Computed values

[DFT-r2SCAN] Mg5ZnO6 [P-3m1, no. 164]: unit-cell parameter a = 2.977 angstrom, c-axis length = 14.57 angstrom, theoretical density = 4.200 g/cm3, average nearest-neighbour interatomic distance = 2.099 angstrom, minimum first-shell coordination distance d_min of Zn = 2.134 angstrom, largest Zn–ligand distance in the first coordination shell = 2.134 angstrom